First-principles data

According to LDA + Kubo-Greenwood on PBEsol geometries, antisite disorder in Pt2Si (I4/mmm) (long-range order parameter 0.75, where 1 is ordered and 0 random, atoms at rest, averaged over directions) (remark: not checked against measurements; spin-orbit coupling, which is left out, would probably raise it; even the perfect host changes shape in PBEsol, so it may not keep this structure; the lattice partly rebuilt itself on relaxing; a cell changed shape, which a film might not allow) has a residual (zero-temperature) resistivity of 111 μΩ-cm.